DFT results

HSE06@PBE gives the (11-20) surface plane of sodium yttrium oxide (space group R-3m) (5.1 Å thin film) a computed band gap of 3.3 eV.

rev-vdW-DF2 predicts that a 2D sheet of MnNiCl2I2 (space group Cm) (2L) has a computed band gap of 0.0 eV.

PBE0@PBE predicts that hexagonal germania has a computed band gap of 6.1 eV. In experiments on it, the band gap is 6.6 eV (hexagonal, quartz type).

HSE06 predicts that YLuO3 (space group R32) has a computed band gap of 6.0 eV.